We ran HSE06 on BaSrZrTiO6 (space group #47) and found that its theoretical min. direct gap is 3.779 eV.
We ran r2SCAN on LuScO3 (space group #140) and found that its theoretical min. direct gap is 3.543 eV.
We ran LDA on a sheet of LiCuBr2 (+1% uniaxial strain in its plane, at right angles to a shortest lattice vector) and found that its theoretical min. direct gap is 2.461 eV.
When an ultrathin sheet of GeSb2Se4 (-2% uniaxial strain in its plane, at right angles to a shortest lattice vector) is calculated with HSEsol, the theoretical min. direct gap is 0.614 eV.
When NaAgTa2O6 (space group R3) (at 2 GPa) is calculated with PBEsol, the theoretical min. direct gap is 1.921 eV.
We ran HSE06@PBE on LuTaO4 (space group #14) and found that its theoretical min. direct gap is 5.781 eV.
We ran PBEsol+D3(BJ) on MgCdSSe (space group #156) (+2.4% uniaxial strain along [11-20]) and found that its theoretical min. direct gap is 1.534 eV.
We ran PBE on GeSi2 (space group Cm) (+0.8% uniaxial strain along [010]) and found that its theoretical min. direct gap is 0.329 eV.
When MgAl2N2F2 (space group F-43m) is calculated with SCAN, the theoretical min. direct gap is 1.514 eV.
We ran HSE06@PBE on Sr2GaTaO6 (space group #87) (-0.5% biaxial strain in the (001) plane) and found that its theoretical min. direct gap is 5.940 eV.
We ran HSE03 on an ultrathin sheet of WMoO6 and found that its theoretical min. direct gap is 1.716 eV.
We ran PBE on ZnTe (space group F-43m) (+1% biaxial strain in the (001) plane) and found that its theoretical min. direct gap is 0.981 eV. In experiments on unstrained ZnTe (cubic, F-43m), the band gap is 2.25 eV (300 K).